Computed values

tetragonal tin carbide (P4₂/mnm, No. 136); PBEsol (remark: doubtful); mean electronic relative permittivity: 9.536; long-wavelength refractive index (mean over directions): 3.088
trigonal BaSrAl₃GaO₈ (P3, No. 143); rMS-RPBEl (remark: doubtful: the cell and its end members may not have kept one structure); energy of mixing from BaSrAl4O8 and BaSrGa4O8 in the P-31m structure: 1.457 meV/atom
LaPd2Si (R-3m); PBEsol; bulk modulus: 108 GPa
cubic HfRuAl₂ (F4̄3m, No. 216); r²SCAN; lowest optical phonon at the zone centre (negative if imaginary): 157.6 cm⁻¹